DFT results

Formula & Space group & System & Method & Remark & Result \\
\hline
Ni8Be3AlSi4(2-1-16) surface & R3, No. 146 & spin-unpolarized & DFT (r2SCAN) & - & surface energy 2.15 J/m2 \\
Ti5O8 & P1, No. 1 & - & r2SCAN+U & - & largest atomic moment 0.69 μB; magnetisation 0.00 T; lead of parallel spins over the best other order -17 meV per magnetic atom \\
PbSnS2 & R-3m & (10-17) surface & r2SCAN+rVV10 & - & surface energy 0.31 J/m2 \\
NbCo2As3 & P21/c, No. 14 & - & r2SCAN+rVV10 & - & density 7.91 g/cm³; energy above competing phases 188 meV/atom; cohesive energy 4.56 eV/atom; states at Fermi level 0.55 per eV per atom \\
Na2Mg6(CO3)7 & P-3c1, No. 165 & - & hybrid DFT (HSE06) & the crystal is unstable & energy to give off CO2 1.02 eV per molecule \\
TiMo2Te4 & C2/m & - & r2SCAN+rVV10 & - & largest atomic moment 1.25 μB; magnetisation 0.00 T; size of the spin polarisation at Fermi level 0.00 %; lead of parallel spins over the best other order -38 meV per magnetic atom \\
Pt3Ga5 & P63mc, No. 186 & spin-unpolarized & DFT (r2SCAN) & - & formation energy -0.54 eV/atom \\
AgHf2Se4 & P2/m, No. 10 & - & r2SCAN+rVV10 & - & volume 24.0 Å³/atom \\
NiSc2Ti3N6 & C2/m, No. 12 & double counting: fixed, bands: pbesol, kelvin: 600 & PBEsol+DMFT at 600 K with a fixed double counting, paramagnetic & - & paramagnet's gap by DMFT 0.0 eV; mass enhancement by DMFT 4.67; electronic heat capacity coefficient γ by DMFT, per formula unit 97.5 mJ/(mol K²); paramagnet's largest lasting local moment along one axis by DMFT 0.75 μB; largest instantaneous local moment along one axis by DMFT 1.40 μB \\
NaCrTe2 & P-3m1, No. 164 & - & a test of r2SCAN's magnetic order (no splitting calculated) & - & mean altermagnetic splitting in HSE06 0.000 eV \\
Ba2MoN2 & P4/nmm & - & DFT (r2SCAN) & - & magnetic moment 0.00 μB/atom \\
Al(C2N3)(CN2) & Pmma, No. 51 & - & r2SCAN+rVV10 & - & volume 17.7 Å³/atom \\